Q: What does GGA-PBEsol give for Mn5In (Cmmm)?
A: The formation energy from the elements is 0.14 eV/atom.

Task: estimate the GGA-PBEsol result for HfNiSiAs (P4/nmm, no. 129).
Answer: formation energy from the elements -0.71 eV/atom

Task: estimate the optB88-vdW result for RuPd3Ir2Si3 (Cm, no. 8) (remark: doubtful: it includes the strain energy of another functional's geometry).
Answer: formation energy from the elements -0.42 eV/atom

Task: estimate the r²SCAN result for double perovskite Ba2MgMoO6.
Answer: formation energy from the elements -2.95 eV/atom

Q: What does r²SCAN give for Ag2CdSiS2Se2 (C2)?
A: The formation energy from the elements is -0.50 eV/atom.

Task: estimate the OFR2 result for NbWAl6 (Cmmm, no. 65) (remark: doubtful: it includes the strain energy of another functional's geometry).
Answer: formation energy from the elements -0.29 eV/atom

Task: estimate the PET-MAD-S 1.6 (machine-learned potential) result for SrGeZnSb2 (Cmc2_1, no. 36).
Answer: formation energy from the elements -0.40 eV/atom

Q: What does optPBE-vdW give for C12H4F4Cl2O2 (P-1, no. 2)?
A: The formation energy from the elements is -0.48 eV/atom.

Task: estimate the GGA-PBEsol result for Mg2SbN3 (C2/c, no. 15).
Answer: formation energy from the elements -0.44 eV/atom

Q: What does LAK give for Ir3NiSi2 (Ibam, no. 72) (remark: doubtful: it includes the strain energy of another functional's geometry)?
A: The formation energy from the elements is -0.55 eV/atom.

Task: estimate the r2SCAN+rVV10 result for Ru3Ge (Fm-3m, no. 225) (remark: doubtful: it includes the strain energy of another functional's geometry).
Answer: formation energy from the elements 0.14 eV/atom

Q: What does GGA-PBEsol give for Ta4ReWMnCu (Pmm2, no. 25)?
A: The formation energy from the elements is -0.13 eV/atom.

Q: What does r²SCAN give for Rb2PbTe2 (Ibam)?
A: The formation energy from the elements is -0.93 eV/atom.

Q: What does r²SCAN give for zircon-type lutetium arsenate?
A: The formation energy from the elements is -2.61 eV/atom.

Task: estimate the r²SCAN result for BaPbRu2O6 (P3m1).
Answer: formation energy from the elements -1.57 eV/atom

Task: estimate the r2SCAN+rVV10 result for Cs2IrF5 (P4/mmm, no. 123).
Answer: formation energy from the elements -2.37 eV/atom